{"formula": "BiMg₂O₂(PO₄)", "sg": "Pnma, No. 62", "case": "nitrogen incorporated on the oxygen sublattice (N(O)), crystallographic site 4c, frac. coords. [0.26, 0.25, 0.31]", "xc": "hybrid DFT (HSE06)", "ε(+1/0) − Ev [eV]": 1.09, "Ec − ε(+1/0) [eV]": 3.99, "ε(0/-1) − Ev [eV]": 2.38, "Ec − ε(0/-1) [eV]": 2.70}
{"formula": "beta-Si3N4", "sg": "P63/m", "case": "Hf on Si's site next to Si on N's site", "xc": "PBE0", "ε(+1/0) − Ev [eV]": 3.53, "ε(0/-1) − Ev [eV]": 3.77, "ε(-1/-2) − Ev [eV]": 5.04}
{"formula": "Sr₃Al₃Ge₂SbO₁₄", "sg": "P321, No. 150", "case": "silicon incorporated on the antimony sublattice (Si(Sb))", "xc": "r2SCAN with HSE06 band edges", "remark": "further charges may be stable", "ε(0/-1) − Ev [eV]": 2.26, "Ec − ε(0/-1) [eV]": 3.20}
{"formula": "α-Al₂O₃", "sg": "R-3c, No. 167", "case": "nitrogen incorporated on the oxygen sublattice (N(O))", "xc": "DFT (r2SCAN)", "ε(+3/+2) − Ev [eV]": -0.07, "ε(+2/+1) − Ev [eV]": 0.10, "ε(+1/0) − Ev [eV]": 0.53, "ε(0/-1) − Ev [eV]": 2.23}
{"formula": "rutile GeO2", "sg": "P42/mnm", "case": "Ge vacancy", "xc": "PBE0", "remark": "v_Ge can rearrange into a lower defect", "ε(-2/-3) − Ev [eV]": 2.23}
{"formula": "SrWON₂", "sg": "P1, No. 1", "case": "interstitial hydrogen (Hᵢ)", "xc": "r2SCAN with HSE06 band edges", "ε(+1/0) − Ev [eV]": 1.40, "Ec − ε(+1/0) [eV]": 0.00}
{"formula": "ordered Cd₀.₁₂₅Zn₀.₈₇₅Se", "sg": "F-43m, No. 216", "case": "indium incorporated on the cadmium sublattice (In(Cd))", "xc": "hybrid DFT (HSE06)", "remark": "further charges may be stable", "ε(+1/0) − Ev [eV]": 2.19, "Ec − ε(+1/0) [eV]": 0.02}
{"formula": "CdZnSe2", "sg": "Cm", "case": "interstitial Se", "xc": "hybrid DFT (HSE06)", "ε(+2/+1) − Ev [eV]": 0.05, "Ec − ε(+2/+1) [eV]": 1.79, "ε(+1/0) − Ev [eV]": 0.33, "Ec − ε(+1/0) [eV]": 1.51}
{"formula": "La₄Al₂O₉", "sg": "P2₁/c, No. 14", "case": "interstitial hydrogen (Hᵢ)", "xc": "r2SCAN with HSE06 band edges", "ε(+1/-1) − Ev [eV]": 3.75, "Ec − ε(+1/-1) [eV]": 1.96}
{"formula": "La₂AgP₂O", "sg": "C2/m, No. 12", "case": "vacant silver site (Va(Ag))", "xc": "hybrid DFT (HSE06)", "ε(0/-1) − Ev [eV]": 0.01, "Ec − ε(0/-1) [eV]": 0.56}
{"formula": "HoMoB4", "sg": "Pbam", "case": "interstitial H", "xc": "r2SCAN with HSE06 band edges", "remark": "4f levels left out", "ε(+1/0) − Ev [eV]": 0.50, "Ec − ε(+1/0) [eV]": 0.01}
{"formula": "Ga₂S₃", "sg": "Imm2, No. 44", "case": "gallium antisite on the sulfur site (Ga(S)), Wyckoff 4d, x = 0, y = 0.33, z = 0.24", "xc": "r2SCAN with HSE06 band edges", "remark": "further charges may be stable", "ε(+1/-1) − Ev [eV]": 1.03, "Ec − ε(+1/-1) [eV]": 1.55, "ε(-1/-2) − Ev [eV]": 2.52, "Ec − ε(-1/-2) [eV]": 0.06}